Cr$_{3}$LiO$_{8}$ in Pnnm, no. 58, ferromagnetically ordered
functional: DFT (PBEsol)
largest on-site spin moment: 2.082 Bohr magnetons

F$_{6}$Hg$_{2}$Ni$_{2}$O in Fd$\bar{3}$m, no. 227
functional: PBE+U
largest on-site spin moment: 1.840 Bohr magnetons

Al$_{2}$Ni$_{2}$O$_{6}$Sr in I4/mcm, no. 140
functional: PBE+U
largest on-site spin moment: 1.760 Bohr magnetons

NaO$_{14}$S$_{2}$V$_{3}$ in R32, no. 155
functional: DFT (r2SCAN)
largest on-site spin moment: 0.000 Bohr magnetons